Computed values

α-quartz SiO2(10-10) at 7.6 vicinal silanol groups/nm², etch step (*O)SiF3 + H2O(g) → *OH + SiF3(OH)(g) (H2O breaking the last Si-O back bond; once the site has reacted with 2 HF), 1.31 nm² supercell; transition-state theory on HSE06-D3(BJ)//r2SCAN+rVV10 with a CCSD(T) cluster correction (remark: r2SCAN+rVV10 missed its lab check on barriers); log10 of the rate of passage through the TS in s⁻¹ per free site from the gas-phase reactant at 1 Torr and 25 °C: -12.0; log10 of the rate of passage through the TS in s⁻¹ per free site from the gas-phase reactant at 1 Torr and 250 °C: -6.4; log10 of the rate of passage through the TS in s⁻¹ per free site from the gas-phase reactant at 1 Torr and 600 °C: -3.3; log10 of the elementary-step rate constant in s⁻¹ from the adsorbed state at T = 25 °C: -11.4; log10 of the elementary-step rate constant in s⁻¹ from the adsorbed state at T = 250 °C: -1.5; log10 of the elementary-step rate constant in s⁻¹ from the adsorbed state at T = 600 °C: 3.8